First-principles data

Formula & Space group & Case & Method & Remark & Result \\
\hline
nickel monosilicide & Pmmn & substitutional magnesium impurity at the nickel site (Mg(Ni)), sublattice concentration 1/16 & OFR2 & doubtful: it includes the strain energy of another functional's geometry & ΔE_sub 2.61 eV \\
CoAl2 & P4/mmm & neutral missing aluminum atom (v(Al)), supercell of 24 atoms, under aluminum-rich conditions & r2SCAN & - & ΔE_f 2.28 eV \\
In5N2PAs2 & Imm2 & (100) face, 5.9-Å-thick slab & LDA & - & electron affinity (EA) 4.60 eV \\
La3NiAlS7 & P63 & Bi substituting for Ni, 1 in 4 & r2SCAN & not the ground state & a 10.20 Å; unit cell dimension c 6.191 Å; average distance from the dopant site to its 6 nearest neighbors 2.762 Å; volume change per atom 2.089 % \\
fluorite-type cobalt disilicide & Fm-3m & substitutional cadmium impurity at the silicon site (Cd(Si)), Cd doping level: 12.5% & PBEsol & - & near-Fermi-level density of states (DOS, window half-width ≈ 0.4 eV) 0.469 states/eV per atom \\
Mg3Pt3In2 & P6_3/mcm & neutral neon interstitial (Ne(i)), 32-atom simulation cell, with respect to the elemental phases & PBEsol & - & ΔE_f 1.53 eV \\
TaRh3 & P6_3/mmc & - & SOGGA & - & near-Fermi-level density of states (DOS, window half-width ≈ 0.4 eV) 0.687 states/eV per atom \\
Ca2Ag5Zn2 & P4/mmm & neutral interstitial calcium (Ca(i)), 36 atoms/cell & r2SCAN & - & maximum host-atom displacement Δr_max 2.925 Å \\
ScZr2N3 & P-3m1 & - & TM & - & near-Fermi-level density of states (DOS, window half-width ≈ 0.2 eV) 0.266 states/eV per atom \\
IrPdSi2 & P21/m & (010) surface, 3.5 Å film & r2SCAN & - & E_surf 1.72 J m⁻² \\
SrZnSbF & P4/nmm & neutral interstitial zinc (Zn(i)), 32 atoms/cell & HSE06 & - & calculated HOMO-LUMO gap 0.000 eV; maximum local spin moment 0.000 μB \\
BaSrPt & F-43m & (110) surface, 15.8 Å film & HSE06 & doubtful: it includes the strain energy of another functional's geometry & E_surf 0.42 J m⁻² \\
La2Pt2SbP & P3m1 & - & r2SCAN & - & calculated VBM–CBM gap 0.00 eV \\
RuPtNi2Al4 & P4mm & (110) surface, 8.5 Å film & PBEsol & - & near-Fermi-level density of states (DOS, window half-width ≈ 0.2 eV) 0.434 states/eV per atom \\
LuWO4 & P2/c & - & HSE06 & doubtful: it includes the strain energy of another functional's geometry & E_f -2.67 eV/atom \\
Y3MoO6 & R-3 & - & OFR2 & doubtful: it includes the strain energy of another functional's geometry & E_f -3.03 eV/atom \\
Mg3Ni5O8 & R-3m & Al substituting for Ni (site 1 of 3), 1 in 10 & r2SCAN & not the ground state & ΔE_sub -3.32 eV \\
ordered Hf0.6Zr0.4C & I4/mmm & - & SevenNet-0 (machine-learned potential) & without LO-TO splitting & highest-frequency Γ mode without LO–TO splitting 620 cm^-1 \\
In2Al3PAs4 & P1 & neutral P-on-As antisite (site 2 of 4), 30-atom cell & HSE06 & - & calculated maximum bandgap in the neighbourhood of the Fermi energy 1.947 eV; calculated HOMO-LUMO gap 1.947 eV \\
Fe2CoNi & Cm & neutral missing nickel atom (v(Ni)), 36 atoms/cell & r2SCAN & doubtful: the cells may differ in a second way, such as a distortion that only some of them made, so their differences needn't come from the stated change & avg. 1NN radial relaxation around the defect (+ outward, − inward) -0.023 Å; maximum host-atom displacement Δr_max 0.268 Å \\
GeSi2 & P2_1/m & - & r2SCAN & - & calculated VBM–CBM gap 0.68 eV \\
Ti2VSn & P4/mmm & (110) face, 9.3-Å-thick slab & LDA & - & near-Fermi-level density of states (DOS, window half-width ≈ 0.2 eV) 1.379 states/eV per atom \\
LaTi2Ga4 & - & (100)-oriented film, film thickness ~14 Å, plane indexed on the ordered lattice & HSE06 & - & near-Fermi-level density of states (DOS, window half-width ≈ 0.2 eV) 0.740 states/eV per atom \\
Mg2GeSiO6 & P21/c & - & r2SCAN & - & m_h* (harmonic average over directions) 1.571 mₑ \\